## B1 lead sulphide, gadolinium-on-lead substitution (GdPb)
HSE06 + a hydrogenic model with r²SCAN's band mass results
remark: spin-orbit coupling matters here, and is left out; this method missed its lab check; 4f levels left out
E(+1/0) - E_VBM: 0.80 eV
E_CBM - E(+1/0): 0.00 eV

## beta-gallia in C2/m, sodium-on-gallium substitution (NaGa), on Ga bonded to 6 O at 2.00 Å on average, magnetization 2 μB per cell at charge +2 and 1 μB per cell at charge +1
hybrid DFT (HSE06) results
E(+2/+1) - E_VBM: 0.55 eV
E_CBM - E(+2/+1): 3.66 eV

## 4H-carborundum, gallium-vacancy pair (GaSi–VSi), at the h site of Si and the k site of Si, spin moment 3 μB in charge state -2 and 2 μB in charge state -3
DD-r²SCAN results
remark: the spin is unsure; the pair isn't bound at some charges
E(−2/−3) - E_VBM: 2.83 eV
E_CBM - E(−2/−3): 0.68 eV

## zinc(II) oxide (ZnO), arsenic-on-oxygen substitution (AsO), total spin moment of 2 μB in the +1 charge state and 1 μB in the 0 charge state
DFT (r2SCAN) results
remark: this method missed its lab check
E(+1/0) - E_VBM: 0.52 eV
E_CBM - E(+1/0): 0.74 eV

## germanium (Ge), indium-fluorine pair (In(Ge)–F(i)), ground-state configuration in each charge state
DD-r²SCAN results
remark: the pair may not be bound
E(0/−2) - E_VBM: 0.49 eV
pressure dependence of the (0/-2) level above EV, d(ET − EV)/dP: -20 meV/GPa
linear pressure coefficient of E_CBM − ε(0/-2): 68 meV/GPa

## hafnium zirconate (HfZrO4) in Pc, lanthanum-hydrogen pair (La(Zr)–H(i)), alloy with ordered site occupancies, energetically preferred defect structure taken separately for each charge
DD-r²SCAN results
remark: not checked against measurements
E(0/−2) - E_VBM: 4.22 eV
pressure dependence of the (0/-2) level above EV, d(ET − EV)/dP: 4 meV/GPa
linear pressure coefficient of E_CBM − ε(0/-2): 9 meV/GPa

## alpha-quartz silicon dioxide, boron interstitial defect (B(i)), spin magnetic moments of 0 and 1 μB in charge states -1 and -2, respectively, metastable in charge state -2
DD-r²SCAN results
E(−1/−2) - E_VBM: 9.33 eV
E_CBM - E(−1/−2): 1.25 eV

## C in Fd-3m, Na on C's site, net spin 3 μB at charge 0 and 2 μB at charge -1
DD-r²SCAN results
remark: the spin is unsure
E(0/−1) - E_VBM: 3.43 eV
E_CBM - E(0/−1): 2.16 eV

## Ag substitutional at the Mo site of freestanding single-layer 2H-MoSe2
rev-vdW-DF2 results
remark: such values missed their lab check
E(+1/0) - E_VBM: 0.14 eV
E_CBM - E(+1/0): 1.35 eV
Fermi-level position of the +1/0 charge-state transition, with the vacuum level as zero: -5.39 eV
E(0/−1) - E_VBM: 1.01 eV
E_CBM - E(0/−1): 0.49 eV
Fermi-level position of the 0/-1 charge-state transition, with the vacuum level as zero: -4.53 eV

## interstitial Ni in amorphous ZnSnO3, average of the lowest-energy sites of the cells
PBEsol on r²SCAN geometries results
remark: not checked against measurements; a learned potential made the glass; charge or spin leaves the guest in some cells; this method may prefer other sites; inside a band
E(+3/+2) - E_VBM: -0.02 eV

## bixbyite lanthanum(III) oxide, tungsten interstitial defect (W(i))
hybrid DFT (HSE06) results
remark: a lower state may be missing; spin-orbit coupling matters here, and is left out; less sure for a partly filled d or f shell; r2SCAN misplaces the host's 4f levels; the host's gap may be too narrow; this method missed its lab check
E(+1/0) - E_VBM: 3.97 eV
E_CBM - E(+1/0): 0.98 eV

## cubic strontium titanium oxide, cobalt-on-titanium substitution (CoTi)
hybrid DFT (HSE06) results
remark: less sure for a partly filled d or f shell; the host's gap is unsure; this method missed its lab check
E(+3/−1) - E_VBM: 0.66 eV
E_CBM - E(+3/−1): 2.67 eV

## elemental silicon (Si), sulfur-antimony pair (SSi–SbSi), total spin moment of 0 μB in the +1 charge state and 1 μB in the 0 charge state
HISS results
remark: it has rearranged away from the named sites; depends on the cell's size; this method missed its lab check
E(+1/0) - E_VBM: 1.36 eV
E_CBM - E(+1/0): 0.05 eV

## YAG (yttrium aluminum garnet), gold-on-aluminum substitution (AuAl), 24d site, 4-fold O coordination, mean distance 1.77 Å
r²SCAN with HSE06 band edges results
remark: spin-orbit coupling matters here, and is left out; less sure for a partly filled d or f shell; the host's gap may be too narrow
E(+1/0) - E_VBM: 1.64 eV
E_CBM - E(+1/0): 4.61 eV
E(0/−1) - E_VBM: 2.97 eV
E_CBM - E(0/−1): 3.29 eV
E(−1/−2) - E_VBM: 3.62 eV
E_CBM - E(−1/−2): 2.63 eV

## BiSbTe3 in P2/m, interstitial Zn, an ordered alloy
hybrid DFT (HSE06) results
remark: an unsure finite-size correction; a lower state may be missing; spin-orbit coupling matters here, and is left out; this method missed its lab check
E(+2/0) - E_VBM: 0.42 eV
E_CBM - E(+2/0): 0.22 eV

## gallium(III) nitride (GaN), boron-lithium pair (BGa–LiGa), total spin moment of 0 μB in the 0 charge state and 1 μB in the -1 charge state
HISS results
remark: the same atoms are lower as another defect; this method missed its lab check
E(0/−1) - E_VBM: 1.02 eV
E_CBM - E(0/−1): 3.03 eV

## rutile germanium oxide in P42/mnm, mercury-on-germanium substitution (HgGe), total spin moment of 0 μB in the +2 charge state and 1 μB in the +1 charge state
HISS results
remark: this method missed its lab check
E(+2/+1) - E_VBM: 0.43 eV
E_CBM - E(+2/+1): 4.61 eV

## interstitial Ni in amorphous TiO2, average of the lowest-energy sites of the cells
HSE06 on r²SCAN geometries results
remark: not checked against measurements; a learned potential made the glass
E(+3/+2) - E_VBM: 0.99 eV

## an extra Ni atom in amorphous Nb2O5, mean over cells' lowest sites
HSE06 on r²SCAN geometries results
remark: not checked against measurements; a learned potential made the glass
E(+3/+2) - E_VBM: 1.28 eV

## an extra Ga atom in amorphous ZrO2, mean over cells' lowest sites
PBEsol on r²SCAN geometries results
remark: not checked against measurements; a learned potential made the glass; a charge between them is left out, as it didn't stay on the guest
E(+3/+1) - E_VBM: 2.62 eV

## sinoite (disilicon dinitride oxide), rhenium-on-silicon substitution (ReSi)
hybrid DFT (HSE06) results
remark: spin-orbit coupling matters here, and is left out; less sure for a partly filled d or f shell; a charge may not be stable; the host's gap may be too narrow
E(0/−1) - E_VBM: 4.49 eV
E_CBM - E(0/−1): 2.11 eV
E(−1/−2) - E_VBM: 4.72 eV
E_CBM - E(−1/−2): 1.87 eV

## cubic boron monoarsenide in F-43m, argon interstitial defect (Ar(i))
hybrid DFT (HSE06) results
remark: the carriers may be the host's own; a lower state may be missing; not converged with the cell's size; this method missed its lab check
E(+1/0) - E_VBM: 0.68 eV
E_CBM - E(+1/0): 1.15 eV

## zinc-blende aluminium phosphide in F-43m, rhenium-on-aluminum substitution (ReAl)
DD-RSH-CAM results
remark: spin-orbit coupling matters here, and is left out; less sure for a partly filled d or f shell; a charge may not be stable
E(0/−1) - E_VBM: 2.38 eV
E_CBM - E(0/−1): 0.11 eV

## HfSiO4 in I41/amd, interstitial Cu
hybrid DFT (HSE06) results
remark: a lower state may be missing; the carriers may be the host's own; less sure for a partly filled d or f shell; the host's gap may be too narrow; this method missed its lab check
E(+2/+1) - E_VBM: 2.15 eV
E_CBM - E(+2/+1): 5.10 eV
E(+1/−1) - E_VBM: 5.80 eV
E_CBM - E(+1/−1): 1.45 eV